With r2SCAN+rVV10, we obtain for tetragonal V2Ru3Zn in P4/mmm a density of states within about 0.2 eV of the Fermi level of 0.608 states/eV per atom.

Calculations on RaTe3 in P-421m with r2SCAN yield a shear modulus (Hill average) of 16.21 GPa, a Young's modulus (Hill average) of 39.88 GPa, an elastic constant C11 of 40.85 GPa, an elastic constant C12 of 23.76 GPa, an elastic constant C13 of 13.79 GPa and an elastic constant C33 of 38.77 GPa.

With PBEsol+DMFT, we obtain for monoclinic NbVAu2Al2 in C2/m a largest lasting moment of a d shell in the paramagnet of 2.274 μB and a largest instantaneous moment of a d shell of 2.780 μB.

With PBEsol, we obtain for chalcopyrite In0.5Ga0.5As a volume of 25.3 Å³/atom.

With DD-RSH-CAM, we obtain for monoclinic CdZn2Te3 in Cc (+0.75% biaxial strain in the (001) plane) a theoretical band gap of 2.17 eV.

Calculations on orthorhombic Ta2ZrSi6 in C222 with HSE06 (remark: doubtful: it includes the strain energy of another functional's geometry) yield a formation energy of -0.55 eV/atom.

With r2SCAN+D3(BJ)-ATM, we obtain for tetragonal CsSrH2F in P4/mmm (at 1.5 GPa) a lowest optical phonon at the zone centre (negative if imaginary) of 58.02 cm⁻¹, a mean electronic relative permittivity of 2.829, a long-wavelength refractive index (mean over directions) of 1.682 and a birefringence (extraordinary less ordinary index) of -0.005.

With PBEsol, we obtain for ScPtZn in P-62m a volume of 16.9 Å³/atom.

With r2SCAN, we obtain for trigonal ordered Mg0.5Zn0.5S in P3m1 (at 8 GPa) a lattice constant a of 3.780 Å, a lattice constant c of 6.189 Å, a density of 3.335 g/cm³, a mean distance to the nearest neighbour of 2.293 Å, a shortest distance from Zn to its first shell of neighbours of 2.270 Å and a longest distance from Zn to its first shell of neighbours of 2.298 Å.

Calculations on tetragonal NbPd2Pt in P4/mmm with MACE-MPA-0 (machine-learned potential) (remark: without LO-TO splitting) yield a highest zone-center phonon frequency of 191 cm-1.

With PET-OMat-S (machine-learned potential), we obtain for orthorhombic Ba2CoO3 in Immm a highest zone-centre vibration of the computed cell of 429.0 cm⁻¹.

With PBEsol, we obtain for In6P3As2Sb in P-4m2 a lowest optical phonon at the zone centre (negative if imaginary) of 33.80 cm⁻¹, a mean lattice thermal conductivity at 300 K of 13.74 W/(m K), a lattice thermal conductivity across the c axis at 300 K of 15.55 W/(m K), a lattice thermal conductivity along the c axis at 300 K of 10.10 W/(m K) and a mean lattice thermal conductivity at 300 K with a single isotope of each element of 13.78 W/(m K).

With r2SCAN+SOC, we obtain for Y2ZnIn in Fm-3m (+1% biaxial strain in the (110) plane) a density of states within about 0.2 eV of the Fermi level of 0.646 states/eV per atom, a mean Fermi velocity of 3.770 10⁵ m/s, an energy relative to the unstrained cell of 2.058 meV/atom and a mean in-plane stress, positive in tension of 1.326 GPa.

With LDA, we obtain for tetragonal CoAu3 in P4/mmm (remark: not the ground state) a formation energy of 0.15 eV/atom.

With r2SCAN+D3(BJ), we obtain for monoclinic ordered HfSe1.5Te0.5 in Cm (at 8 GPa) a volume of 22.8 Å³/atom.

Calculations on monoclinic AgGeNS in C2/c with PBEsol yield a highest zone-centre vibration of the computed cell of 882.7 cm⁻¹.